First-principles data

## potassium lutetium double phosphate (P2_1/m, monoclinic)
DFT (r2SCAN) results
modulus of rigidity: 34.7 GPa
Young's modulus: 84.9 GPa
ν: 0.22
crystallographic density Dx: 3.96 g/cm³
bulk modulus (K): 47.3 GPa
universal elastic anisotropy (AU): 1.0

## ScZrN (P-6m2, hexagonal)
DFT (r2SCAN) results
ħω_p (intraband, unscreened): 2.16 eV
minimum principal-axis bare plasma energy ħω_p,min: 1.35 eV
energy of the lowest plasmon mode: 14.43 eV
solar-weighted absorptance of an optically thick sample: 47 %
fraction of daylight transmitted by a 10-nm-thick film: 28 %
hyperbolic bandwidth: 0.00 eV

## Pd8SbTe2 (C2/m, monoclinic)
DFT (r2SCAN) results
shortest Pd–Sb bond length: 2.65 angstrom
shortest Pd–Te bond length: 2.65 angstrom

## BaMg6Si2 (P4/mmm, tetragonal)
DFT (r2SCAN) results
atomic volume: 23.4 Å³/atom